Computed values

Q: What does DFT-r2SCAN give for the (10-11) facet of SrMg2(PO4)2 (P-3)?
A: The ionization potential is 6.7 eV.

Q: What does an estimate of Ce³⁺'s light (r2SCAN+U ΔSCF and a learned potential's force constants, scaled to measurement) give for BaZn2O3 (Immm)?
A: The estimated energy of Ce³⁺'s 5d-4f emission is 2.70 eV.

Q: What does r2SCAN+rVV10 give for Ge3Sb2O9 (P6_3/m)?
A: The exfoliation energy is 44.5 meV/Å².

Task: estimate the r2SCAN+rVV10 result for Ba6SnNb4O18 (R-3m).
Answer: magnetic moment 0.0 μB/atom

Q: What does r2SCAN+U+rVV10 give for the (010) facet of TiSnO4 (Cmmm)?
A: The ionization potential is 7.5 eV.

Task: estimate the r2SCANh result for Ag4SnSe5 (I4/m).
Answer: formation energy -0.2 eV/atom

Task: estimate the DFT-r2SCAN result for the (210) facet of ZrMnSi (Pnma) (remark: on (210), N next to Mn and Zr, H to Mn).
Answer: barrier to splitting adsorbed NH3 in r2SCAN 1.22 eV and transition-state energy for splitting NH3 in r2SCAN -0.018 eV

Q: What does r2SCAN+U give for the (001) facet of manganese tellurite (Pnma)?
A: The ionization potential is 5.5 eV.